Task: estimate the PBE result for La$_{4}$Ru$_{3}$ [I-43d] (treated as non-magnetic).
Answer: volume per atom 25 Å³ per atom

Q: What does r²SCAN give for NaGeIrO$_{4}$ [P4$_{1}$22]?
A: The volume per atom is 11 Å³ per atom.

Q: What does r²SCAN give for copper metasilicate [Pmma]?
A: The ΔE$_{f}$ is -2.1 eV/atom.

Task: estimate the r2SCAN+rVV10 result for Tl$_{2}$Cd$_{3}$PoTe$_{3}$ [P-3m1].
Answer: ΔE$_{f}$ -0.4 eV/atom

Q: What does PBE give for LaCrSe$_{3}$ [Pnma]?
A: The maximum local magnetic moment is 2.76 μB, the μ_0M_s is 0.00 T and the energy by which FM order is favored over the best competing order is -12 meV per magnetic atom.

Q: What does r²SCAN give for MgZr$_{2}$In$_{7}$ [P4/m]?
A: The magnetic moment per atom is 0.0 μB per atom.

Q: What does PBEsol give for Cr$_{3}$PtN [Pm-3m]?
A: The volume per atom is 11 Å³ per atom.

Q: What does PBEsol give for NaAlO2 [P41212]?
A: The volume per atom is 13 Å³ per atom.